{"formula": "Zn2Cd3S4Se", "sg": "R3m, no. 160", "xc": "DFT (PBEsol)", "single-crystal elastic constant C13 [GPa]": 44.54, "single-crystal elastic constant C33 [GPa]": 117.0, "single-crystal elastic constant C44 [GPa]": 16.83, "VRH Poisson's ratio": 0.353, "aggregate compressional wave velocity V_P [km s⁻¹]": 4.320, "transverse sound velocity v_t of the polycrystalline aggregate [km s⁻¹]": 2.058}
{"formula": "Sr3FeNb2O9", "sg": "P-3m1", "xc": "DFT (r2SCAN)", "single-crystal elastic constant C13 [GPa]": 116.8, "single-crystal elastic constant C33 [GPa]": 276.7, "single-crystal elastic constant C44 [GPa]": 71.93, "largest local magnetic moment (spin contribution) [Bohr magnetons]": 3.778, "VRH Poisson's ratio": 0.301, "aggregate compressional wave velocity V_P [km s⁻¹]": 6.914}
{"formula": "AlWTi2", "sg": "P4/mmm, no. 123", "xc": "DFT (r2SCAN)", "single-crystal elastic constant C13 [GPa]": 105.3, "single-crystal elastic constant C33 [GPa]": 222.3, "single-crystal elastic constant C44 [GPa]": 87.84, "VRH Poisson's ratio": 0.281, "aggregate compressional wave velocity V_P [km s⁻¹]": 5.720, "transverse sound velocity v_t of the polycrystalline aggregate [km s⁻¹]": 3.158}
{"formula": "ZnCd2MgS4", "sg": "R3m, no. 160", "xc": "GAM", "single-crystal elastic constant C13 [GPa]": 30.50, "single-crystal elastic constant C33 [GPa]": 92.23, "single-crystal elastic constant C44 [GPa]": 18.09, "VRH Poisson's ratio": 0.318, "aggregate compressional wave velocity V_P [km s⁻¹]": 4.564, "transverse sound velocity v_t of the polycrystalline aggregate [km s⁻¹]": 2.357}
{"formula": "Hf2BSe", "sg": "R3m", "xc": "DFT (PBEsol)", "single-crystal elastic constant C13 [GPa]": 84.48, "single-crystal elastic constant C33 [GPa]": 290.1, "single-crystal elastic constant C44 [GPa]": 119.8, "polarization-averaged intraband plasma energy [eV]": 3.669, "Drude plasma frequency for light polarized in the basal plane [eV]": 4.175, "bare c-axis plasma frequency ω_p,c [eV]": 2.348}
{"formula": "Mg2NiRh", "sg": "P4/mmm, no. 123", "xc": "hybrid DFT (HSE06)", "single-crystal elastic constant C13 [GPa]": 85.27, "single-crystal elastic constant C33 [GPa]": 169.3, "single-crystal elastic constant C44 [GPa]": 78.19, "VRH Poisson's ratio": 0.264, "aggregate compressional wave velocity V_P [km s⁻¹]": 5.648, "transverse sound velocity v_t of the polycrystalline aggregate [km s⁻¹]": 3.198}
{"formula": "Be6CdS7", "sg": "R3m, no. 160", "xc": "DFT (PBEsol)", "single-crystal elastic constant C13 [GPa]": 44.05, "single-crystal elastic constant C33 [GPa]": 202.2, "single-crystal elastic constant C44 [GPa]": 43.03, "VRH Poisson's ratio": 0.255, "aggregate compressional wave velocity V_P [km s⁻¹]": 7.238, "transverse sound velocity v_t of the polycrystalline aggregate [km s⁻¹]": 4.149}
{"formula": "VRuNi2", "sg": "P4/mmm", "xc": "SOGGA", "single-crystal elastic constant C13 [GPa]": 196.0, "single-crystal elastic constant C33 [GPa]": 405.6, "single-crystal elastic constant C44 [GPa]": 187.5, "VRH Poisson's ratio": 0.287, "aggregate compressional wave velocity V_P [km s⁻¹]": 6.787, "transverse sound velocity v_t of the polycrystalline aggregate [km s⁻¹]": 3.709}
{"formula": "ZnSrBa2", "sg": "P4/mmm, no. 123", "xc": "DFT (PBEsol)", "single-crystal elastic constant C13 [GPa]": 8.79, "single-crystal elastic constant C33 [GPa]": 21.47, "single-crystal elastic constant C44 [GPa]": 11.03, "polarization-averaged intraband plasma energy [eV]": 3.015, "Drude plasma frequency for light polarized in the basal plane [eV]": 3.205, "bare c-axis plasma frequency ω_p,c [eV]": 2.594}
{"formula": "CuIr3", "sg": "P4/mmm, no. 123", "xc": "HISS", "single-crystal elastic constant C13 [GPa]": 223.5, "single-crystal elastic constant C33 [GPa]": 377.1, "single-crystal elastic constant C44 [GPa]": 201.7, "VRH Poisson's ratio": 0.259, "aggregate compressional wave velocity V_P [km s⁻¹]": 5.238, "transverse sound velocity v_t of the polycrystalline aggregate [km s⁻¹]": 2.988}
{"formula": "SnAl2Te", "sg": "I-42d, no. 122", "xc": "DFT-LDA", "single-crystal elastic constant C13 [GPa]": 35.38, "single-crystal elastic constant C33 [GPa]": 74.39, "single-crystal elastic constant C44 [GPa]": 33.07, "VRH Poisson's ratio": 0.269, "aggregate compressional wave velocity V_P [km s⁻¹]": 4.418, "transverse sound velocity v_t of the polycrystalline aggregate [km s⁻¹]": 2.484}
{"formula": "RhKO2", "sg": "P6_3/mmc, no. 194", "xc": "DFT (PBEsol)", "single-crystal elastic constant C13 [GPa]": 70.35, "single-crystal elastic constant C33 [GPa]": 178.8, "single-crystal elastic constant C44 [GPa]": 55.16, "VRH Poisson's ratio": 0.269, "aggregate compressional wave velocity V_P [km s⁻¹]": 6.144, "transverse sound velocity v_t of the polycrystalline aggregate [km s⁻¹]": 3.454}
{"formula": "Al6GaP4As3", "sg": "R3m, no. 160", "xc": "DFT (r2SCAN)", "single-crystal elastic constant C13 [GPa]": 40.94, "single-crystal elastic constant C33 [GPa]": 168.9, "single-crystal elastic constant C44 [GPa]": 43.31, "VRH Poisson's ratio": 0.253, "H_V (empirical estimate) [GPa]": 7.436, "aggregate compressional wave velocity V_P [km s⁻¹]": 6.822}
{"formula": "Li2InGaS4", "sg": "I-4", "xc": "DFT (PBEsol)", "single-crystal elastic constant C13 [GPa]": 38.13, "single-crystal elastic constant C33 [GPa]": 60.93, "single-crystal elastic constant C44 [GPa]": 28.73, "VRH Poisson's ratio": 0.310, "aggregate compressional wave velocity V_P [km s⁻¹]": 4.587, "transverse sound velocity v_t of the polycrystalline aggregate [km s⁻¹]": 2.406}
{"formula": "ZnBeS2", "sg": "P-4m2, no. 115", "xc": "PBEsol+D3(BJ)", "single-crystal elastic constant C13 [GPa]": 72.16, "single-crystal elastic constant C33 [GPa]": 138.5, "single-crystal elastic constant C44 [GPa]": 61.80, "VRH Poisson's ratio": 0.282, "aggregate compressional wave velocity V_P [km s⁻¹]": 6.597, "transverse sound velocity v_t of the polycrystalline aggregate [km s⁻¹]": 3.636}
{"formula": "ZnSiN2", "sg": "R-3m, no. 166", "xc": "DFT (PBEsol)", "single-crystal elastic constant C13 [GPa]": 102.3, "single-crystal elastic constant C33 [GPa]": 500.5, "single-crystal elastic constant C44 [GPa]": 64.29, "VRH Poisson's ratio": 0.285, "aggregate compressional wave velocity V_P [km s⁻¹]": 8.426, "transverse sound velocity v_t of the polycrystalline aggregate [km s⁻¹]": 4.617}